* Si(110), with one H on each top Si atom, etch step (*Si)(*SiH)SiF2 + H2O(g) → (*Si)SiF2(OH) + *SiH2 (H2O breaking the Si-Si chain bond; once the site has reacted with 1 HF), 1.25 nm² cell: ωB97M-V//r²SCAN+rVV10 with a CCSD(T) cluster correction (remark: not checked against measurements) E_ads before reaction (negative = bound) -0.20 eV, ΔE from the separated reactants to the product -0.12 eV